Simulation summary

DFT (PBE) predicts that ordered Cd₀.₂₅Zn₀.₇₅Te in Amm2, no. 38 (uniaxial strain ε = +1.6% along [001]) has a longest Zn bond length in the first coordination shell of 2.718 Å and a mean ε_trans of -0.564 %.